Simulation summary

Q: What does HSE06 ΔSCF on r2SCAN geometries give for a v_Se-H_i pair in zinc-blende ZnSe (charge +1, atom: Se with 4 Zn at 2.37 to 2.49 Å, 4.0 Å from the defect) (remark: such values missed their lab check, which had only other elements)?
A: The core-level Se 3d binding-energy shift (relative to the perfect crystal) is 0.50 eV.

Q: What does HSE06 give for Nb on Zr's site next to Sr on Zr's site in monoclinic ZrO2 (P21/c) (charge 0, spin 1/2, about C1 symmetry, nucleus: O with 1 O at 2.09 Å and 4 Zr at 2.21 to 2.48 Å, 2.09 Å from the atom with the most spin) (remark: this charge is never the stable one)?
A: The isotropic ¹⁷O hyperfine coupling a is -78.6 MHz, the axial ¹⁷O hyperfine coupling b (A∥ = a + 2b) is -70.9 MHz, the quadrupole coupling eQVzz/h of ¹⁷O is -6.61 MHz, the field-gradient asymmetry η is 0.03, the net spin on the atom (in its Voronoi cell) is 0.436 electrons and the net s spin on the atom (in its PAW sphere) is 0.012 electrons.

Q: What does PBEsol on r2SCAN geometries give for W diffusion via vacancies in NbAl3 (I4/mmm, No. 139) (W_Al + V_Al start, lowest-energy pair with W on the Nb site, rich limits from the elemental phases or spontaneous vacancy formation, competing phases ignored) (remark: the same calculation in r2SCAN missed its lab check; an upper bound; diffusion in real samples may be far faster)?
A: The activation energy of diffusion with equilibrium vacancies (Nb-rich) is 2.30 eV and the activation energy of diffusion with equilibrium vacancies (Al-rich) is 2.87 eV.

Q: What does PBEsol give for the band of the antisymmetric Mo-O stretch of O bonded to Mo (mixed with the bend of NH bonded to three Al; one mode per cell) at the reacting site after the step O-H* + MoO2Cl2 → O-MoO2Cl* + HCl on AlN(10-10), with one OH on each top Al and one H on each top N (0.9 nm² cell) (remark: not checked against measurements; the product may have lower forms)?
A: The infrared intensity (per cell, field normal to the surface) is 130 km/mol.

Task: estimate the r²SCAN result for an In atom (bonded to 5 O; 3.66 Å from the defect) at an O vacancy with one H 2.9 Å away (charge -1; as H on metal; the missing O was bonded to 4 Zn; the metals nearest to the vacant site are Zn at 1.1 Å, Zn at 1.6 Å, Zn at 2.2 Å, Zn at 3.2 Å and Zn at 3.3 Å) in amorphous In-Ga-Zn-O (In:Ga:Zn = 1:1:4) (remark: not checked against measurements; a learned potential made the glass; metals trap two of the electrons, and in HSE06 such forms are almost never as stable as charge +1; includes a lasting rearrangement of the glass; without the cell's charged background, about 0.2 eV higher per unit of positive charge; with the core hole its sign may differ).
Answer: initial-state In 1s binding-energy shift (relative to its element's mean in the defect-free film) 0.10 eV and initial-state In 1s binding-energy shift (relative to the same atom without the defect) 0.02 eV

Q: What does optB88-vdW//rev-vdW-DF2 give for the reaction Ru(dmpd)2* → Ru(CH3C(CH)CHC(CH2)CH3)(dmpd)* + H* on Ru(10-15) precovered with 11.8 H per nm² (1.69 nm² cell, dmpd: 2,4-dimethylpentadienyl) (remark: the same calculation in rev-vdW-DF2 missed its lab check on clean surfaces' barriers)?
A: The energy of the transition state relative to the gas-phase reactant is -2.01 eV.

Q: What does ωB97M-V//r2SCAN+rVV10 give for CF adsorption on OH- and H-covered Si(100)-2×1, one OH and one H per dimer, all OH on the same side of the row (coverage 0.85 per nm², reacted: its C on 2 Si, inserted into a surface bond, and in the surface 1 Si-Si bond opened) (remark: not checked against measurements; the surface is metastable, as it has a lower form; other products may be lower)?
A: The reactive adsorption energy from the gas (negative if exothermic) is -3.33 eV.

Task: estimate the (RPA+rSE)@PBEsol//r2SCAN+rVV10 result for the reaction 1/2 H2(g) → H(surface) on initially clean GaN(10-10) after adsorption of 2.0 H atoms per nm² (cell area 0.99 nm²) (remark: not checked against measurements).
Answer: mean reaction energy (from zero up to this coverage) -0.83 eV

Q: What does dielectric-dependent r2SCAN hybrid on r2SCAN geometries give for Ge_Si at the C-core 90° Shockley partial in the basal plane of SiC (P63mc, No. 186) (4H polytype, Burgers vector 1/3⟨1-100⟩, line along ⟨11-20⟩, glide plane (0001), core structure: glide set, with the single-period reconstruction, one defect per 12.3 Å of line) (remark: the same calculation in r2SCAN missed its lab check in Si)?
A: The binding energy to the dislocation (positive if they attract, charge 0) is 0.26 eV.

Q: What does r2SCAN+rVV10 give for the band of the symmetric N-H stretch of weakly hydrogen-bonded NH2 bonded to Hf and Si (one mode per cell) at the reacting site before the step N-H* + N-HfCl3* → (N)2HfCl2* + HCl (earlier: HfCl4 binds at N-H and loses Cl as HCl) on β-Si3N4(0001) with surface densities of 6.0 nm⁻² for NH2 and 6.0 nm⁻² for NH (simulation cell of 1.5 nm²) (remark: not checked against measurements)?
A: The infrared intensity (per cell, field normal to the surface) is 0.0 km/mol.

Q: What does harmonic transition-state theory on RPBE//rev-vdW-DF2 give for the loss of one H atom from adsorbed SiHCl3 to the Cu(111) surface, leaving SiCl3* and H* (remark: the reactant is unbound in this method, so this means little)?
A: The log10 of the forward rate constant in s⁻¹ (200 °C) is 7.5, the log10 of the forward rate constant in s⁻¹ (300 °C) is 8.3 and the log10 of the forward rate constant in s⁻¹ (400 °C) is 8.9.

Task: estimate the DD-r2SCAN result for N_O in zircon-type ZrSiO4 (total spin moment of 1 μB in the 0 charge state and 0 μB in the -1 charge state) (remark: such barriers missed their lab check, and real ones can be far lower).
Answer: classical capture barrier from the configuration-coordinate curves (electron capture at charge 0) 2.16 eV, Marcus capture barrier (electron capture at charge 0) 1.82 eV, classical capture barrier from the configuration-coordinate curves (hole capture at charge -1) 0.78 eV and Marcus capture barrier (hole capture at charge -1) 0.73 eV

Q: What does r2SCAN+rVV10 give for GeH4 over fluorinated c-Y2O3(111) (bixbyite, 3.1 F_br per nm²) (0.52 intact molecules per nm²) (remark: not checked against measurements)?
A: The adsorption energy (negative if bound) is -0.46 eV.

Q: What does r2SCAN on r2SCAN+rVV10 geometries give for a Cl atom (in Cl3Si; bonded to Si; one of 6 alike) of the adsorbed product of the step Si2Cl6 → SiCl3* + SiCl3* (SiCl3 = trichlorosilyl) on bare Ge(100), with buckled dimers (p(2×2)) (coverage 0.78 per nm²) (remark: the product may have lower forms)?
A: The Bader charge of Cl (ground state) is -0.76 e, the Bader charge of Cl (with the core hole, counting its charge) is -0.03 e, the adsorbate's gain of Bader electrons with the core hole (which overstates the charge transfer) is 0.29 and the range of the initial-state Cl 2p3/2 shifts over the like atoms (highest less lowest) is 0.22 eV.

Q: What does RPBE ΔSCF on r2SCAN+rVV10 geometries give for a C atom (in C6H18N3Si; bonded to 3 H and N; 4.7 Å above the adsorbate-free surface's top heavy atom; one of 5 alike) of reacted SiH(NMe2)3 (split into C6H18N3Si (on Pd) and H (on Pd)) on uncovered (111) face of palladium (coverage = 0.95/nm2) (remark: its lab check passed, but had no case like this; other products may be lower; the hole is probably overscreened in this small cell; a charge-transfer final state, so the main line may lie higher)?
A: The core-level C 1s binding energy (from the Fermi level, calibrated to one measured line) is 286.09 eV.

Q: What does LC-ωPBE-D3(BJ)/SMD//B3LYP-D4 with no outer waters give for the reaction of [Cu(H2O)6]²⁺ with C5H10NO2S⁻ in water to give [Cu(C5H10NO2S)(H2O)3]⁺ and 3 H2O (ligand, in any protonation state: L-methioninate) (remark: the same calculation in ωB97M-V/SMD missed its lab check; the method's mean absolute error on like measurements is 10.4 log units)?
A: The log10 of the binding constant at 25 °C is 24.8.